Computed values

## Ba2NbO4 (space group I4/mmm), no spin
DFT-r2SCAN results
atomic volume: 16 A^3/atom